Simulation summary

Q: What does HISS give for Sn on In's site near the interface of amorphous HfO2 on amorphous In3GaZn2O8 (0.9 Å into the amorphous In3GaZn2O8 from interface 2, at a site bonded to 6 O) (remark: one site in one model; shallow levels aren't counted)?
A: The stable charge q between the valence and conduction band edges of a-In<sub>3</sub>GaZn<sub>2</sub>O<sub>8</sub> is 1 e.

Q: What does TASK give for substitutional zinc (Zn_Al) near the interface in an amorphous Al<sub>2</sub>O<sub>3</sub>-on-In<sub>3</sub>GaZn<sub>2</sub>O<sub>8</sub> stack, both layers amorphous (distance to interface 2 = 4.8 Å, in a-Al<sub>2</sub>O<sub>3</sub>, O coordination number 5) (remark: one site in one model; shallow levels aren't counted)?
A: The stable charge q between the valence and conduction band edges of a-In<sub>3</sub>GaZn<sub>2</sub>O<sub>8</sub> is -1 e.